Calculated properties

LaPtCuGe2 (P4/nmm) by r2SCAN → CIE L* 74, a* (CIELAB colour) 0.00, b* coordinate in CIELAB colour space 6, CIELAB chroma C* 6
AlMoMn2 (#225) by r2SCAN → CIE L* 76, a* (CIELAB colour) -3, b* coordinate in CIELAB colour space -1, CIELAB chroma C* 3
RhLa2Se (#166) by r2SCAN+rVV10 → CIE L* 67, a* (CIELAB colour) 3, b* coordinate in CIELAB colour space -4, CIELAB chroma C* 5
CuNi6B2 (#71) by r2SCAN → CIE L* 83, a* (CIELAB colour) 1, b* coordinate in CIELAB colour space 3, CIELAB chroma C* 3
Pt2Ir2La3Si4 (#71) by r2SCAN → CIE L* 70, a* (CIELAB colour) 5, b* coordinate in CIELAB colour space 3, CIELAB chroma C* 6
Pd3Mg5 (#189) by r2SCAN → CIE L* 82, a* (CIELAB colour) 2, b* coordinate in CIELAB colour space 1, CIELAB chroma C* 2
InAg3 (#139) by r2SCAN → CIE L* 87, a* (CIELAB colour) 4, b* coordinate in CIELAB colour space -1, CIELAB chroma C* 4
Tl3Ac (#221) by r2SCAN → CIE L* 88, a* (CIELAB colour) 2, b* coordinate in CIELAB colour space 1, CIELAB chroma C* 2